## wurtzstannite Cu2ZnGeS4, point defect P_S (site 1 of 3), substitution level 1/16
r2SCAN meta-GGA results
substitution energy E_sub: 1.27 eV